First-principles data

1. L12 Co$_3$Nb (space group Pm$\bar{3}$m, cubic): PBEsol V/N 11.6 A^3/atom